According to rev-vdW-DF2//r2SCAN+rVV10, the reaction RuCpEt(CO)2 → Ru(C5H5)Et(CO)* + CO* (RuCpEt(CO)2 = dicarbonyl(cyclopentadienyl)(ethyl)ruthenium) on bare C54-TiSi2(001) slab (1.57 nm² supercell) (remark: not checked against measurements; other bonds change too; the slab has a lower form) has a reaction energy before product desorption, relative to the separated reactants of -2.58 eV.

According to PBE0-D3(BJ) on r2SCAN+rVV10 geometries, the reaction Si-O + NH3 → Si-NH2 + H-O of one molecule with one Si-O bond in SiO2 glass with six Si atoms per OH group (represented by Si36O75H6) (a single typical 1.61 Å bond between the attacked Si (bound to 4 O) and the leaving O (bound to 2 Si, bond angle 134°)) (remark: not checked against measurements; the glass is a bond-switching model) has a relative energy ΔE of the reactant complex (free gas + empty glass = 0) of -0.37 eV.

At the RPBE + defect scattering theory level, Al2La (space group Fd-3m) (remark: not checked against measurements; this defect holds the excess only below a site fraction of about 3e-05 at 400 °C) shows a vacancy resistivity per at.% of Al in excess of stoichiometry, dilute limit, for vacant La sites of 48.4 μΩ·cm.

At the r2SCAN + harmonic transition-state theory level, V_O near an interface of HfO2/SiO2/Si(001) (4.5 Å into the amorphous HfO2 from interface 2, the first interface of SiO2 with HfO2, total charge 0, reaction: the O vacancy + H2 → 2 H on its cations) (remark: one path at one site in one model; only H's modes are counted; no tunnelling; not checked against measurements) shows a k_H/k_D for the forward reaction at 125 °C of 2.2, a k_H/k_D for the forward reaction at 400 °C of 1.9, a reverse-rate isotope ratio, H over D, at T = 125 °C of 1.6 and a reverse-rate isotope ratio, H over D, at T = 400 °C of 1.4.

According to scalar-relativistic PBE0, an isolated pair of neutral Ne and W atoms (lowest electronic state found, relative to the separate atoms) (remark: not checked against measurements; lacks spin-orbit coupling, which matters here) has a potential energy of interaction with the atoms 1.4 Å apart of 13.87 eV, a potential energy of interaction with the atoms 1.5 Å apart of 8.914 eV, a potential energy of interaction with the atoms 1.6 Å apart of 5.843 eV, a potential energy of interaction with the atoms 1.8 Å apart of 2.831 eV, a potential energy of interaction with the atoms 2 Å apart of 1.680 eV and a potential energy of interaction with the atoms 2.2 Å apart of 0.889 eV.

At the ωB97M-V//ωB97X-D3(BJ) level, AsFCl⁺ formation from gas-phase AsFCl2 (e⁻ + AsFCl2 → AsFCl⁺ + Cl + 2e⁻) (remark: not checked against measurements) shows a reaction threshold energy from thermochemistry at 0 K of 12.08 eV.

According to PBE0-D3(BJ)/SMD//B3LYP-D4, the aqueous cleavage of the Si-O bond of Si(OH)3-OSi(OH)3 (a cluster model of SiO2) by HF with H3O⁺ (3 further explicit waters, etchant at 1 mol/L, its parts already together, associative path) (remark: this method missed its lab check; in ωB97M-V/SMD it lies below a neighboring minimum, so is no barrier from that side) has a fourth transition-state free energy with respect to infinitely separated reactants (silicon–oxygen bond cleavage, 25 °C) of 38.1 kJ mol⁻¹.

According to rev-vdW-DF2, the elementary step Mo(NH3)Cl5* → Mo(NH3)Cl4* + Cl* on β-Mo2N(001) (Mo/N termination) (remark: this method missed its lab check; further bonds break past the saddle) has a forward barrier E_a,fwd, referenced to the adsorbed reactant of 0.59 eV.